Compound, Space group, Case, expt., Method, Remark, Result
AuSbPI, Pmc2₁, under an applied pressure of 4 GPa, -, PBE+D3(BJ), -, distance from gold to the furthest atom in its first coordination sphere 2.819 Å; ΔV/V_0 -5.399 %
SnMg₂SiN₄, I4̄, -, -, mBJ, -, electron band mass 0.33 mₑ
NaH, Fm3̄m, -, "formation enthalpy = -56.3 kJ/mol (rock-salt, 298 K)", SevenNet-l3i5 (machine-learned potential), -, E_form -0.18 eV atom⁻¹
ScGaN2, P3m1, on the lattice of InGaN2, -, LDA, -, ⟨d_NN⟩ 2.000 Å; mean Sc-site bond distance (CN = 4) 2.077 Å
Ge₂SnSiO₈, P1, (001)-plane biaxial strain: -2.25%, -, LDA, -, calculated bandgap 3.27 eV
Cd2Zn3Se2Te3, R3m, -, -, PET-OMAD-S (machine-learned potential), -, bulk modulus 49 GPa
Sn₃GeO₈, Pmm2, -, -, PBE, -, calculated bandgap 0.54 eV
B20 NiSi, P2₁3, (001)-plane biaxial strain: -0.8%, -, PET-MAD-S 1.6 (machine-learned potential), -, energy difference ΔE with respect to the unstrained lattice 0.170 meV/atom; mean in-plane normal stress in the tension-positive convention -0.223 GPa
GeSi₄C₅, Cm, under an applied pressure of 4 GPa, -, HSE06@PBE, -, calculated minimum direct band gap 2.931 eV
NbTaP₂, P3m1, -, -, revPBE, doubtful, electronic density of states near the Fermi level (within about 0.2 eV) 0.422 states/eV per atom
ZnSiP2, Ama2, -, -, revPBE, -, atomic volume 20.1 Å³/atom
PbSrTi2O6, Fm-3m, -, -, PBEsol, doubtful, electron band mass 0.59 mₑ
FeMnSr₃O₆, R3̄c, -, -, r2SCAN, -, net magnetic moment μ 0.64 μB per atom
ScAlN2, Fd-3m, -, -, LDA, doubtful: it includes the strain energy of another functional's geometry, E_form -1.96 eV atom⁻¹
SiCO₄, Cmmm, under an applied pressure of 15 GPa, -, LDA, -, atomic volume 6.5 Å³/atom
In₂O₃, P4̄m2, in the Gd₂O₃ lattice, -, AM05+U, -, electronic density of states near the Fermi level (within about 0.2 eV) 0.240 states/eV per atom
δ′-Ti₂N, I4₁/amd, (001)-plane biaxial strain: +3%, -, LDA, -, calculated bandgap 0.00 eV
Bi₂TeSe, P3m1, (0001)-plane biaxial strain: +1%, -, LDA, doubtful: the gap is so narrow that the bands may be crossed or inverted, calculated bandgap 0.10 eV
Ga₈Se₅S₃, P3m1, "biaxially strained by +1% in the (0001) plane, cell otherwise fixed", -, PBE+D3(BJ), -, energy difference ΔE with respect to the unstrained lattice 1.764 meV/atom; mean in-plane normal stress in the tension-positive convention 1.180 GPa
BAl2P2As, Imm2, -, -, PBEsol, -, hole effective mass (harmonic mean over directions) 0.275 mₑ; Hill shear modulus 58.80 GPa; aggregate Young's modulus Y (VRH) 147.1 GPa; Voigt-Reuss-Hill Poisson ratio ν_VRH 0.251; empirical Vickers hardness estimate 8.878 GPa
AlGa₅As₆, P3m1, -, -, PBE, -, hole effective mass (harmonic mean over directions) 0.070 mₑ
InTe, I4/mcm, -, formation enthalpy = -17.2 kcal/mol (298 K), PET-OMAD-S (machine-learned potential), -, E_form -0.26 eV atom⁻¹
AlCl3, C2/m, "+2% biaxial strain in the (001) plane, other dimensions held", -, HSE06, -, calculated bandgap 6.59 eV
Ga₃NPAs, P3m1, (112̄0)-plane biaxial strain: -2.4%, -, PBE, -, atomic volume 18.1 Å³/atom